Calculated properties

* h-BN (P63/mmc), C on B's site next to a vacancy of N, at the measured lattice, charge -1, spin 1/2, about C1 symmetry, nucleus: B with 3 N at 1.42 to 1.47 Å, 2.42 Å from the atom with the most spin: DD-PBE0 on HSE06 geometries (remark: this charge is never the stable one) ¹¹B Fermi contact term A_iso 0.55 MHz, ¹¹B anisotropic hyperfine constant b (A∥ = a + 2b) 1.63 MHz, ¹¹B quadrupolar coupling constant C_Q 3.70 MHz, Voronoi spin population of the atom 0.029 electrons